DFT results

an O vacancy with added N near the interface of amorphous SiO2 on amorphous InGaZnO4 (model 2), 1.2 Å into the amorphous InGaZnO4 from interface 1 by r2SCAN (remark: one site in one model; one charge is only metastable; the defect moves or rebonds away from this site; a nearby site is lower; a lower state of another sort isn't counted; includes a wider rearrangement of the stack; an unsure charge correction; its depth differs with its charge; the same calculation in HSE06 missed its lab check) → transition level above valence band of amorphous InGaZnO4 (+4/+3) 2.55 eV